Simulation summary

Within PBEsol on rescaled r2SCAN geometries, (111) cleavage through a layer of substitutional S on Al sites in aluminum (Al) [Fm-3m, no. 225] (Γ_S = 3.63 nm⁻² (1 per 4 primitive 2D cells), cell charge q = 0, cleaved between atomic planes spaced by 2.30 Å) (remark: the same calculation in r2SCAN missed its lab check) is found to have an E_seg per S atom (bulk → relaxed cleavage surface, negative values weaken cohesion) of -1.26 eV and a relative change in relaxed work of separation with respect to the pure crystal of -37.0 %.